At the PET-MAD-S 1.6 (machine-learned potential) level, a free-standing 2D crystal of TiTe2 (titanium telluride) shows a mean in-plane Young's modulus of the sheet of 42.84 N/m.

At the LDA level, AgTaO3 (space group Pm-3m) (-1% biaxial strain in the (001) plane) shows a lowest optical phonon at the zone centre (negative if imaginary) of -78.46 cm⁻¹.

At the PBE level, Ga3PAs2 (space group P3m1) (under biaxial strain of +1% in the (0001) plane) shows a volume of 23.1 Å³/atom.

According to PBE, Al2S3 (aluminum sulfide) (space group R-3c) (under biaxial strain of +2% in the (0001) plane) has an energy relative to the unstrained cell of 8.701 meV/atom and a mean in-plane stress, positive in tension of 3.915 GPa.